| Formula | Space group | Theory | Remark | E_f [eV/atom] |
|---|---|---|---|---|
| BeZn3Te3S | Cm | DFT-PBEsol | - | -0.48 |
| Ga3NPAs | #156 | DFT-HSE06 | doubtful: it includes the strain energy of another functional's geometry | -0.21 |